Computed values

At the ωB97X-D3(BJ) level, gaseous Mo(cod)(CO)2 (name: dicarbonyl(1,5-cyclooctadiene)molybdenum) shows a Hirshfeld charge of the molybdenum atom of 0.42 e, a Hirshfeld charge on the 1,5-cyclooctadiene ligand of -0.10 e, a lowest Hirshfeld charge on any carbonyl ligand of -0.18 e and a highest q_Hirshfeld among the carbonyl ligands of -0.13 e.